Calculated properties

Calculations on Hf4Ge2Si4SbTe (Amm2) with r²SCAN+rVV10 yield a weighted surface energy of the Wulff shape of 1.03 J/m2, a proportion of the equilibrium particle surface occupied by the dominant facet type of 52 %, a Wulff shape flatness of 2.56, an elongation of the equilibrium morphology of 1.08, a Wadell sphericity of the Wulff polyhedron of 0.80 and a formation energy of a 5 nm nanoparticle of -0.421 eV per atom. Calculations on the (0001) surface of Sc3Hf6Ti3AsTe23 (P31m) with the study of adsorption in HSE06 (starting from r²SCAN's structures) yield an adsorption energy E_ads of COOH calculated with the HSE06 hybrid functional of -0.77 eV, an adsorption energy E_ads of HCOO calculated with the HSE06 hybrid functional of -0.59 eV and a COOH adsorption energy minus HCOO adsorption energy with the HSE06 hybrid functional of -0.18 eV. With r²SCAN, we obtain for In1 Pd1 Sb1 (#39) a bulk modulus B_0 of 91 GPa. With r²SCAN+rVV10, we obtain for RbSbO3 (Pnn2) a volumetric mass density of 5.58 g cm⁻³, a formation energy with respect to competing phases of -60 meV per atom and a cohesive energy per atom of 4.25 eV per atom. With r²SCAN, we obtain for Al2 Ca1 Li2 Mg1 N4 (#7) a heat of formation of -1.14 eV per atom. Calculations on Ba40 Bi14 Ge1 Mo1 O16 (#139) with r²SCAN+rVV10 yield a magnetic moment per atom of 0.00 μ_B/atom. With r²SCAN+rVV10, we obtain for K1 S1 Sc1 Se1 (#160) a shear elastic modulus of 33 GPa and a Young's modulus (Y) of 81 GPa. Calculations on Cd26 Cu1 I1 Se26 (#216) (element: I) with r²SCAN, harmonic yield a r2SCAN-calculated lowest optical vibrational frequency at Γ (minus sign for imaginary modes) of 30 1/cm, a frequency of the top phonon branch at Γ at the r2SCAN level, ignoring LO-TO splitting of 204 1/cm, a r2SCAN imaginary soft-mode frequency (most negative value, 0 if none) of 0 1/cm, a highest frequency in the r²SCAN phonon dispersion of 208 1/cm, an avg. phonon freq. (DFT, r2SCAN) of 120 1/cm and an upper-to-lower edge frequency ratio of the lowest phonon band gap (r2SCAN, 1 if no gap) of 1.16. With r²SCAN, we obtain for a (10-14)-oriented Fe3 Zr1 surface (#166) an E_vac − E_F of 3.53 eV. With r²SCAN, we obtain for C2 Tl1 Zr3 (#194) a heat of formation of -0.87 eV per atom. With derived from HSE06, and from the study of doping limits (r²SCAN+rVV10, against HSE06's band edges), we obtain for Zn3GaAl5Se10S2 (C2) a separation of the n-type and p-type Fermi-level pinning energies of 0.43 eV. Calculations on Hf1 Ni3 (#194) with r²SCAN yield a shear elastic modulus of 86 GPa and a Young's modulus (Y) of 225 GPa. With r²SCAN, we obtain for a (001)-oriented Cs1 Sc2 Te2 Th1 surface (#38) (a different cut) a γ_surf of 0.40 J/m2. Calculations on Ba39 Bi16 O16 Tc1 (#139) with r²SCAN+rVV10 yield a largest local moment of 2.42 μB, a μ_0M of 0.00 T and an energy change from FM to the most stable non-FM ordering of -15 meV per magnetic atom. Calculations on Ge20 Si11 Sn1 (#121) with r²SCAN yield a volumetric mass density of 4.42 g cm⁻³, a formation energy with respect to competing phases of 20 meV per atom and a cohesive energy per atom of 4.11 eV per atom. Calculations on Ga1 La3 N1 (#74) with r²SCAN yield a bulk modulus B_0 of 69 GPa. With r²SCAN+rVV10, we obtain for ordered BeSe0.25S0.75 (#215) a V/N of 15.0 Å³/atom. Calculations on a (103)-oriented Co2 Nd2 O8 Sr1 Th1 surface (#123) with r²SCAN yield a γ_surf of 1.07 J/m2. With r²SCAN, we obtain for W5Si3-type Cr5Si3 a bulk modulus B_0 of 139 GPa. Calculations on a (101)-oriented Au1 H1 Th1 surface (#63) with r²SCAN yield a γ_surf of 1.24 J/m2. Calculations on a (0001)-oriented Ba2 La2 O5 surface (#164) with r²SCAN+rVV10 yield a γ_surf of 0.13 J/m2. With r²SCAN, we obtain for the (100) surface of TaSbO5 (Cc) (remark: may be polar) a γ_surf of 1.21 J/m2. Calculations on B6 Ir1 O12 (#148) with r²SCAN+rVV10 yield a V/N of 11.6 Å³/atom. Calculations on Ag1 Li5 O4 (#12) with r²SCAN yield a volumetric mass density of 3.39 g cm⁻³ and a cohesive energy per atom of 3.82 eV per atom.